Computed values

binary-encounter-Bethe (BEB) theory on Hartree-Fock orbitals with an ωB97M-V threshold gives gaseous 4-FC6H4NH2 (name: 4-fluoroaniline) a peak electron-impact TICS of 15.0 Å².

binary-encounter-Bethe (BEB) theory on Hartree-Fock orbitals with an ωB97M-V threshold gives gaseous SiCl3(OSiH3) (name: trichloro(siloxy)silane) (remark: not checked against measurements) a peak electron-impact TICS of 16.0 Å² and an E(σ_max) for electron-impact ionization of 74 eV.

binary-encounter-Bethe (BEB) theory on Hartree-Fock orbitals with an ωB97M-V threshold gives gaseous SnCl2(OiPr) (name: dichloro(isopropoxo)tin) (remark: not checked against measurements) a peak electron-impact TICS of 18.4 Å² and an E(σ_max) for electron-impact ionization of 74 eV.

binary-encounter-Bethe (BEB) theory on Hartree-Fock orbitals with an ωB97M-V threshold predicts that gaseous Nb(NMe2)2 (name: bis(dimethylamido)niobium) (remark: not checked against measurements; Hartree-Fock's electronic state may differ from DFT's) has a peak electron-impact TICS of 21.4 Å² and an E(σ_max) for electron-impact ionization of 72 eV.

binary-encounter-Bethe (BEB) theory on Hartree-Fock orbitals with an ωB97M-V threshold predicts that gaseous SnF4(thf) (name: tetrafluoro(tetrahydrofuran)tin) (remark: not checked against measurements) has a peak electron-impact TICS of 16.3 Å² and an E(σ_max) for electron-impact ionization of 98 eV.

binary-encounter-Bethe (BEB) theory on Hartree-Fock orbitals with an ωB97M-V threshold predicts that gaseous Rh(CO)4 (name: tetracarbonylrhodium) (remark: not checked against measurements; Hartree-Fock's electronic state may differ from DFT's) has a peak electron-impact TICS of 14.8 Å² and an E(σ_max) for electron-impact ionization of 95 eV.

binary-encounter-Bethe (BEB) theory on Hartree-Fock orbitals with an ωB97M-V threshold gives gaseous TiBr2 (name: titanium dibromide) (remark: not checked against measurements; Hartree-Fock's electronic state may differ from DFT's) a peak electron-impact TICS of 11.6 Å² and an E(σ_max) for electron-impact ionization of 62 eV.

binary-encounter-Bethe (BEB) theory on Hartree-Fock orbitals with an ωB97M-V threshold gives gaseous SiEt2Cl (name: chlorodiethylsilicon) (remark: not checked against measurements) a peak electron-impact TICS of 17.3 Å² and an E(σ_max) for electron-impact ionization of 70 eV.

binary-encounter-Bethe (BEB) theory on Hartree-Fock orbitals with an ωB97M-V threshold predicts that gaseous RhHF2 (name: difluorohydridorhodium) (remark: not checked against measurements; Hartree-Fock's electronic state may differ from DFT's) has a peak electron-impact TICS of 6.54 Å² and an E(σ_max) for electron-impact ionization of 109 eV.

binary-encounter-Bethe (BEB) theory on Hartree-Fock orbitals with an ωB97M-V threshold predicts that gaseous YCl2(OMe) (name: dichloro(methoxo)yttrium) (remark: not checked against measurements; Hartree-Fock's electronic state may differ from DFT's) has a peak electron-impact TICS of 14.5 Å² and an E(σ_max) for electron-impact ionization of 75 eV.

binary-encounter-Bethe (BEB) theory on Hartree-Fock orbitals with an ωB97M-V threshold predicts that gaseous C2H (name: ethynyl radical) has a peak electron-impact TICS of 3.92 Å².

binary-encounter-Bethe (BEB) theory on Hartree-Fock orbitals with an ωB97M-V threshold predicts that gaseous BOCl2 (name: dichlorooxoboron) (remark: not checked against measurements; its ionization threshold is unsure) has a peak electron-impact TICS of 8.31 Å² and an E(σ_max) for electron-impact ionization of 80 eV.

binary-encounter-Bethe (BEB) theory on Hartree-Fock orbitals with an ωB97M-V threshold predicts that gaseous [TaCl5]2 (name: tantalum pentachloride dimer) (remark: not checked against measurements; Hartree-Fock's electronic state may differ from DFT's) has a peak electron-impact TICS of 35.7 Å² and an E(σ_max) for electron-impact ionization of 74 eV.

binary-encounter-Bethe (BEB) theory on Hartree-Fock orbitals with an ωB97M-V threshold predicts that gaseous CuCl(OH2) (name: aquachlorocopper) (remark: not checked against measurements; its ionization threshold is unsure; Hartree-Fock's electronic state may differ from DFT's) has a peak electron-impact TICS of 9.04 Å² and an E(σ_max) for electron-impact ionization of 88 eV.

binary-encounter-Bethe (BEB) theory on Hartree-Fock orbitals with an ωB97M-V threshold gives gaseous Ta(vinyl)Cl4 (name: tetrachloro(vinyl)tantalum) (remark: not checked against measurements; Hartree-Fock's electronic state may differ from DFT's) a peak electron-impact TICS of 20.1 Å² and an E(σ_max) for electron-impact ionization of 73 eV.

binary-encounter-Bethe (BEB) theory on Hartree-Fock orbitals with an ωB97M-V threshold gives gaseous GeH3(OMe) (name: methoxygermane) (remark: not checked against measurements) a peak electron-impact TICS of 8.61 Å² and an E(σ_max) for electron-impact ionization of 75 eV.